Simulation summary

We ran harmonic transition-state theory on optB88-vdW//rev-vdW-DF2 on CH3OH(ads) → CH2OH(ads) + H(ads) on Ru(0001) at a PF3 precoverage of 2.9 nm⁻² (1.02 nm² surface supercell) (remark: the same calculation in rev-vdW-DF2 missed its lab check on clean surfaces' barriers; any barrier to entering the layer is left out) and found that its decadic logarithm of the reactive sticking coefficient at 300 °C in the absence of blocking by the layer is -1.8.

When CH3CH2I(ads) → C2H5(ads) + I(ads) on Rh(111) at a CH2CHCH2 precoverage of 3.0 nm⁻² (1.01 nm² surface supercell) is calculated with harmonic transition-state theory on optB88-vdW//rev-vdW-DF2 (remark: the same calculation in rev-vdW-DF2 missed its lab check on clean surfaces' barriers; any barrier to entering the layer is left out), the decadic logarithm of the reactive sticking coefficient at 300 °C in the absence of blocking by the layer is -0.1.

When the reaction HCOOH* → HCOO* + H* on Mo(110) precovered with 1.1 PhMe per nm² (1.75 nm² cell) is calculated with harmonic transition-state theory on r2SCAN+rVV10//rev-vdW-DF2 (remark: the same calculation in rev-vdW-DF2 missed its lab check on clean surfaces' barriers; any barrier to entering the layer is left out), the decadic logarithm of the reactive sticking coefficient at 300 °C in the absence of blocking by the layer is 0.0.

We ran harmonic transition-state theory on optB88-vdW//rev-vdW-DF2 on the Ir(111) surface step CH3CH(CH3)OH(a) → CH3CH(CH2)OH(a) + H(a) (1.9 MeCp/nm² preadsorbed) (1.61 nm² surface supercell) (remark: the same calculation in rev-vdW-DF2 missed its lab check on clean surfaces' barriers; any barrier to entering the layer is left out; may be too fast, as any rise to the separated fragments isn't counted) and found that its decadic logarithm of the reactive sticking coefficient at 300 °C in the absence of blocking by the layer is -4.9.